DFT results

Within r2SCAN meta-GGA, CoRhF6 (R-3) is found to have a shear modulus of 38 GPa and a Young's modulus of 90 GPa.
Within r2SCAN meta-GGA, KMnGe (P4/nmm) is found to have a volume of 26.3 Å³/atom.
Within HSEsol, CsTlSnBr6 (F-43m) is found to have a volume of 33.1 Å³/atom.
KCaSb (P4/nmm) was studied in r2SCANh, where its calculated band gap equals 2.40 eV.
Within r2SCAN meta-GGA, VMo3H4 (P6_3/mmc) is found to have a volume of 8.5 Å³/atom.
Within HSE06 hybrid DFT, α′-HfMo2O8 is found to have a volume of 17.6 Å³/atom.
Bi2NiMnO6 (R3) was studied in r2SCAN+U fit to orders, mean field, where its mean-field Curie temperature by the fit to orders equals 221 K.
Within r2SCAN meta-GGA, Cs2PtIrO6 (P-3m1) is found to have a density of 6.65 g/cm³ and a cohesive energy of 4.21 eV/atom.